Computed values

Task: estimate the r²SCAN result for Ti<sub>3</sub>NbMn<sub>6</sub>Al<sub>2</sub> (P3m1, No. 156).
Answer: magnetic moment 0.02 μB/atom

Task: estimate the r²SCAN result for akimotoite (magnesium metasilicate).
Answer: magnetic moment 0.00 μB/atom